Computed values

With r²SCAN molecular dynamics, we obtain for the recoil ejection of ZnF from the surface of initially bare wurtzite ZnO(10-10), then modified (O replaced by 2 F: 4.5 per nm²) (kick along the outward normal to the group ZnF as a whole with ligands that it shared with its neighbours, which has 1 Zn-O, 4 Zn-F and 1 F-Zn bonds to the surface and whose Zn lies 0.88 Å below the highest atom, 1.34 nm² cell at 0 K) (remark: not checked against measurements; may be off, as the trajectory didn't conserve energy well) an estimated kinetic energy of outward center-of-mass motion of escaped ZnF₂ for a recoil of 7.219 eV of 0.22 eV.
With HSE06 on r²SCAN geometries, we obtain for an O atom (bonded to 2 In and 1 Zn; 3.95 Å from the defect) at interstitial H (charge -1; as H on metal; nearest metals Zn at 1.7 Å, In at 1.9 Å, Zn at 2.2 Å, Zn at 3.3 Å and Zn at 3.3 Å) in amorphous multicomponent oxide with In, Ga and Zn cations in a mole ratio of 5:1:6 (remark: such values missed their lab check; a learned potential made the glass; usually not the lowest form at this charge) a nuclear quadrupole coupling constant C_Q of ¹⁷O of 3.33 MHz.
Calculations on CoAl in Pm-3m (under a constant hydrostatic pressure of 4 GPa, in tension along [111], other stresses relaxed, stress and strain counted from the hydrostatic state) with r2SCAN (remark: run without spin, though a magnetic state lies lower at the highest stress) yield a separation of the cobalt–aluminum neighbours most extended by the load at 12.5% applied tensile strain of 2.730 Å, a separation of the cobalt–aluminum neighbours most extended by the load at 15% applied tensile strain of 2.790 Å, a separation of the cobalt–aluminum neighbours most extended by the load at 17.5% applied tensile strain of 2.851 Å, a separation of the cobalt–aluminum neighbours most extended by the load at 20% applied tensile strain of 2.912 Å, a separation of the cobalt–aluminum neighbours most extended by the load at 22.5% applied tensile strain of 2.972 Å and a separation of the cobalt–aluminum neighbours most extended by the load at 25% applied tensile strain of 3.033 Å.
Calculations on gaseous Be4(NO3)6O (from the crystal with space group P3, 3 formula units per primitive cell) with rev-vdW-DF2 yield a net dipole moment of 0.02 D, a lowest harmonic wavenumber of 34 cm^-1 and a Be-O bond length (avg.) of 1.637 Å.